Relaxed structures from a DFT study of perovskite BaTiO3 with 1 Bi for Ba and 1 K for Ba in 8 formula units; lowest arrangement found, stress-free

They can include metastable forms, forms that only their symmetry keeps from distorting, and reference structures, such as a clean host or a free molecule. Many lattices were held, and may come from another functional. Learned potentials proposed many of the starting structures, and made any amorphous part.

A crystal, started in the perovskite structure (6 Ba, 1 Bi, 1 K, 24 O and 8 Ti atoms), loosely relaxed in PBEsol with the lattice free:
40
Lattice="8.1442 -0.0078 -0.0047 -0.0078 7.8825 0.0011 -0.0049 0.0011 7.8737" pbc="T T T"
Bi 3.581 0.032 0.032
Ba 8.058 0.006 0.018
O 2.211 1.879 0.018
O 6.171 1.949 0.004
K 8.077 3.948 0.019
Ba 4.094 3.961 0.024
O 6.169 5.901 0.005
O 2.215 6.021 0.019
O 2.196 0.008 1.885
O 4.17 1.941 1.957
O 0.144 1.962 1.991
Ti 1.937 2.037 2.017
Ti 6.002 2.005 1.972
O 2.122 3.949 1.982
O 6.125 3.915 1.988
O 0.143 5.934 1.989
Ti 1.934 5.877 2.013
O 4.169 5.939 1.973
Ti 5.996 5.969 1.97
O 6.201 7.862 1.994
O 6.161 1.955 3.931
O 6.163 5.898 3.932
Ba 4.092 0.017 3.964
Ba 8.081 0.005 3.954
O 2.104 1.948 3.955
Ba 8.032 3.95 3.956
Ba 4.112 3.958 3.963
O 2.098 5.954 3.956
O 0.141 1.961 5.918
Ti 1.935 2.035 5.903
O 4.17 1.951 5.942
O 2.116 3.949 5.932
O 6.127 3.918 5.896
O 0.14 5.936 5.922
Ti 1.933 5.88 5.908
O 4.17 5.931 5.929
O 6.199 7.864 5.889
O 2.197 0.009 6.026
Ti 6.002 2 5.988
Ti 5.996 5.963 5.986

A crystal, started in the perovskite structure (Ba6BiKTi8O24), loosely relaxed in PBEsol with the lattice free:
{"group": "Pm", "cell": {"a": 7.873, "b": 7.858, "c": 8.183, "beta": 90.07}, "sites": [["Ba", "1a", 0.4994, 0, 0.5109], ["Ba", "1a", 0.9994, 0, 0.5099], ["Ba", "1b", 0.4989, 0.5, 0.9977], ["Ba", "1b", 0.4994, 0.5, 0.5099], ["Ba", "1b", 0.9988, 0.5, 0.9951], ["Ba", "1b", 0.9993, 0.5, 0.5135], ["Bi", "1a", 0.4982, 0, 0.0637], ["K", "1a", 0.9986, 0, 0.0012], ["O", "1a", 0.2502, 0, 0.736], ["O", "1a", 0.2642, 0, 0.2322], ["O", "1a", 0.7348, 0, 0.2319], ["O", "1a", 0.7515, 0, 0.736], ["O", "1b", 0.2509, 0.5, 0.7452], ["O", "1b", 0.2531, 0.5, 0.2396], ["O", "1b", 0.7459, 0.5, 0.2397], ["O", "1b", 0.7509, 0.5, 0.745], ["O", "2c", 0.0014, 0.2515, 0.7421], ["O", "2c", 0.2509, 0.2495, 0.4791], ["O", "2c", 0.2531, 0.248, 0.9891], ["O", "2c", 0.4995, 0.2391, 0.2286], ["O", "2c", 0.5011, 0.2515, 0.74], ["O", "2c", 0.7465, 0.2487, 0.989], ["O", "2c", 0.7487, 0.2494, 0.4791], ["O", "2c", 0.9995, 0.2485, 0.2428], ["Ti", "2c", 0.2427, 0.2533, 0.2583], ["Ti", "2c", 0.2483, 0.2443, 0.7688], ["Ti", "2c", 0.746, 0.2443, 0.7688], ["Ti", "2c", 0.7555, 0.253, 0.2582]]}

A crystal, started in the perovskite structure (Ba6BiKTi8O24), relaxed in PBEsol with the lattice free:
{"group": "Cm", "cell": {"a": 11.119, "b": 11.12, "c": 8.195, "beta": 90.04}, "sites": [["Ba", "2a", 0.0003, 0, 0.4857], ["Ba", "2a", 0.0004, 0.5, 0.4811], ["Ba", "4b", 0.2503, 0.25, 0.489], ["Ba", "4b", 0.2506, 0.25, 0.9991], ["Bi", "2a", 0.0008, 0, 0.9345], ["K", "2a", 0.0006, 0.5, 0.0007], ["O", "2a", 0.2447, 0, 0.0092], ["O", "2a", 0.2497, 0, 0.5188], ["O", "2a", 0.2507, 0.5, 0.5188], ["O", "2a", 0.2553, 0.5, 0.0093], ["O", "4b", 0.0001, 0.2495, 0.5188], ["O", "4b", 0.0004, 0.2446, 0.0092], ["O", "4b", 0.1193, 0.119, 0.768], ["O", "4b", 0.1257, 0.3738, 0.2554], ["O", "4b", 0.1258, 0.1262, 0.2594], ["O", "4b", 0.1284, 0.3719, 0.7555], ["O", "4b", 0.3722, 0.1281, 0.7557], ["O", "4b", 0.3735, 0.1259, 0.2553], ["O", "4b", 0.3735, 0.3739, 0.2593], ["O", "4b", 0.3813, 0.381, 0.7681], ["Ti", "2a", 0.2442, 0.5, 0.7393], ["Ti", "2a", 0.2498, 0, 0.2295], ["Ti", "2a", 0.2527, 0.5, 0.2295], ["Ti", "2a", 0.2568, 0, 0.7393], ["Ti", "4b", 0.0004, 0.2564, 0.7393], ["Ti", "4b", 0.0013, 0.2484, 0.2295]]}

A crystal, started in the perovskite structure (Ba6BiKTi8O24), relaxed in r2SCAN+rVV10 with the lattice free:
{"group": "Cm", "cell": {"a": 11.147, "b": 11.148, "c": 8.231, "beta": 90.05}, "sites": [["Ba", "2a", 0.0003, 0, 0.4853], ["Ba", "2a", 0.0004, 0.5, 0.4819], ["Ba", "4b", 0.2503, 0.25, 0.4897], ["Ba", "4b", 0.2506, 0.25, 0.9994], ["Bi", "2a", 0.0008, 0, 0.9326], ["K", "2a", 0.0006, 0.5, 0.0009], ["O", "2a", 0.2458, 0, 0.0093], ["O", "2a", 0.2495, 0, 0.5206], ["O", "2a", 0.2509, 0.5, 0.5206], ["O", "2a", 0.2543, 0.5, 0.0094], ["O", "4b", 0.0001, 0.2493, 0.5206], ["O", "4b", 0.0003, 0.2457, 0.0093], ["O", "4b", 0.119, 0.1187, 0.7689], ["O", "4b", 0.1256, 0.3738, 0.2549], ["O", "4b", 0.1256, 0.1263, 0.2579], ["O", "4b", 0.1282, 0.3722, 0.7555], ["O", "4b", 0.3725, 0.1278, 0.7556], ["O", "4b", 0.3735, 0.1258, 0.2548], ["O", "4b", 0.3735, 0.3739, 0.2579], ["O", "4b", 0.3817, 0.3814, 0.7689], ["Ti", "2a", 0.2438, 0.5, 0.7397], ["Ti", "2a", 0.2503, 0, 0.2281], ["Ti", "2a", 0.2525, 0.5, 0.2281], ["Ti", "2a", 0.2572, 0, 0.7397], ["Ti", "4b", 0.0004, 0.2567, 0.7397], ["Ti", "4b", 0.0014, 0.2485, 0.2281]]}

A crystal, started in the perovskite structure (Ba6BiKTi8O24), relaxed in LDA with the lattice free:
{"group": "P4mm", "cell": {"a": 7.814, "c": 8.008}, "sites": [["Ba", "1a", 0, 0, 0.4851], ["Ba", "1b", 0.5, 0.5, 0.4876], ["Ba", "2c", 0, 0.5, 0.0004], ["Ba", "2c", 0, 0.5, 0.492], ["Bi", "1b", 0.5, 0.5, 0.9401], ["K", "1a", 0, 0, 0.0017], ["O", "4d", 0.2505, 0.2505, 0.5141], ["O", "4d", 0.2555, 0.2555, 0.0065], ["O", "4e", 0, 0.2519, 0.2549], ["O", "4e", 0, 0.2557, 0.7548], ["O", "4f", 0.2478, 0.5, 0.2581], ["O", "4f", 0.2621, 0.5, 0.7663], ["Ti", "4d", 0.2441, 0.2441, 0.7416], ["Ti", "4d", 0.251, 0.251, 0.2335]]}
